Calculated properties

Calculations on a (110)-oriented surface of Pd2AuBi [Fm-3m, no. 225] (thickness t = 7.0 Å) with r2SCAN meta-GGA yield a surface formation energy of 0.80 J/m².
Calculations on P substituting for S (site 1 of 3) in Ag2CdGeS4 [Pmn21] (1 in 16) with r2SCAN meta-GGA yield a total spin moment per cell of 1 μ_B and a maximum atom-resolved spin moment of 0.305 μ_B.